Compound & Symmetry & System & Method & Remark & Result \\
\hline
Hf2Ta2C3 (11-20) surface & R3m & 4.8 Å film & HSE06 & doubtful: it includes the strain energy of another functional's geometry & specific surface energy 3.41 J/m² \\
YLuF6 & Fm-3m & - & PET-MAD-S 1.6 (machine-learned potential) & - & polycrystalline shear modulus in the Voigt-Reuss-Hill approximation 30.03 GPa; polycrystalline Young's modulus (Hill) 80.28 GPa; max. Γ phonon freq. (computed cell) 602.7 1/cm; enthalpy of mixing ΔH_mix from the Pm-3m end members LuF3 and YF3 2.846 meV/atom; polycrystalline Poisson's ratio ν (Hill average) 0.337 \\
Ba3W2O9 & R-3c & Rb substituting for Ba, 1 in 6 & PBEsol & - & ΔE_sub 4.67 eV \\
BaO3 & Aea2 & (010) surface, 7.1 Å film & r²SCAN+D3(BJ) & - & specific surface energy 0.49 J/m² \\
Cs2InBr2Cl3 & Fmm2 & - & r2SCAN & - & mean nearest-neighbor distance d_NN(Br) 2.640 Å \\
YAu2Si2 & I4/mmm & In atom occupying a Si lattice site, 1 in 10 & AM05 & - & mean density of states in a window of roughly ±0.4 eV centred on E_F 0.267 states/eV per atom \\
Pd3Pt3AlIn & C2/m & - & SCAN+rVV10 & - & mean atomic volume 14.9 Å³/atom \\
δ′-NbN & P63/mmc & Hf substituting for Nb, 1 in 18 & MACE-MPA-0 (machine-learned potential) & - & ΔE_sub -1.31 eV \\
CoAg2Al2 & I4mm & In atom occupying an Al lattice site (12-fold site), 1 in 10 & PBEsol+SOC & - & mean density of states in a window of roughly ±0.4 eV centred on E_F 0.532 states/eV per atom; total spin magnetic moment of the cell 2.663 Bohr magnetons; largest local magnetic moment (spin contribution) 0.582 Bohr magnetons; largest orbital moment magnitude on any atom 0.026 Bohr magnetons \\
CsCl-type SmTl & - & neutral vacant Sm site, 32-atom cell & PBEsol & - & mean outward relaxation of the nearest neighbours around the defect -0.190 Å; maximum host-atom displacement Δr_max 0.190 Å \\
tetragonal PtS & - & Y atom occupying a Pt lattice site, 1 in 16 & optB88-vdW & doubtful: it includes the strain energy of another functional's geometry & ΔE_sub -3.02 eV \\
Ca2ZrPt3Ge4 & P-4m2 & As atom occupying a Ge lattice site (site 2 of 3), 25% As & PBEsol & - & mean density of states in a window of roughly ±0.4 eV centred on E_F 0.431 states/eV per atom \\
Y2Zn4GaAl3 & P-4m2 & Sn substituting for Ga, 1 in 4 & r²SCAN+SOC & - & mean density of states in a window of roughly ±0.4 eV centred on E_F 0.215 states/eV per atom \\
Mn2CoAl & F-43m & Ge substituting for Co, 1 in 8 & r2SCAN & doubtful: the run may have ended in a false, metastable or unconverged electronic or spin state & ΔE_sub 1.04 eV \\
Sc2Pd2Ga & Immm & - & HSE06 & - & computed bandgap energy 0.00 eV \\
ScZrZn3 & Cmcm & - & PET-OMat-S (machine-learned potential) & - & polycrystalline shear modulus in the Voigt-Reuss-Hill approximation 45.78 GPa; polycrystalline Young's modulus (Hill) 117.1 GPa; polycrystalline Poisson's ratio ν (Hill average) 0.279; polycrystalline longitudinal elastic wave velocity v_l 4.955 km s⁻¹; v_t (polycrystal) 2.744 km s⁻¹; θ_D^el 346.3 K \\
GeSi8C (11-20) surface & R3m & 7.4 Å film & PET-MAD-S 1.6 (machine-learned potential) & - & specific surface energy 1.24 J/m² \\
Zr4O & R-3 & Cl substituting for O (site 1 of 2), 1 in 6 & vdW-DF2 & - & mean density of states in a window of roughly ±0.4 eV centred on E_F 0.823 states/eV per atom \\
GeAs2 & - & neutral As vacancy (site 4 of 4) in a sheet, 48-atom cell & LDA & - & total spin magnetic moment of the cell 1 Bohr magnetons; largest local magnetic moment (spin contribution) 0.341 Bohr magnetons \\
Ta4W3Mo4 & C2/m & (110) surface, 8.9 Å film & LDA & - & mean density of states in a window of roughly ±0.2 eV centred on E_F 0.807 states/eV per atom \\
Y6Te3Se2 & C2/m & P atom occupying a Se lattice site, 1 in 6 & r²SCAN+SOC & - & mean density of states in a window of roughly ±0.4 eV centred on E_F 0.567 states/eV per atom \\
InGa2AlP4 & P3m1 & - & PBEsol+D3(BJ) & - & computed bandgap energy 1.01 eV \\
SnSi5C6 & P-4m2 & - & GFN1-xTB (tight binding) & - & computed width of the largest electronic gap close to E_F 1.832 eV; computed HOMO-LUMO energy gap ΔE_HL 1.832 eV \\
Ge2Si & P31m & Mn substituting for Si, 1 in 12 & HSE06 & doubtful & total spin magnetic moment of the cell 3 Bohr magnetons \\